First-principles data

orthorhombic Ba₂YGaTe₅ (space group No. 36) was studied in HSE06 with spin-orbit coupling, where its HSE06 linear spin-splitting constant α_CBM equals 0.69 eV Å, its overall proportion of CBM spin polarization along one axis from HSE06 equals 93 %, its Eg^dir − Eg (HSE06+SOC) equals 0.00 eV, its overall uniaxial spin fraction at the valence band maximum in HSE06 equals 51 %, its valence-band-edge valley splitting calculated with HSE06 equals 0.000 meV and its Rashba contribution to the spin texture at the conduction band edge (HSE06) equals 75 %.